ωB97X-D3(BJ) gives the exchange reaction HfHI₃(g) + SiH₄(g) → HfH₂I₂(g) + SiH₃I(g) a Hf-I distance (reacting bond in the first reactant) of 2.64 Å, a Hf-I Mayer bond order (reacting bond in the first reactant) of 1.23, a Hirshfeld charge on the Hf in the first reactant of 0.46 e, a Si-H distance (reacting bond in the second reactant) of 1.48 Å, a Si-H Mayer bond order (reacting bond in the second reactant) of 0.96 and a Hirshfeld charge on the Si in the second reactant of 0.29 e.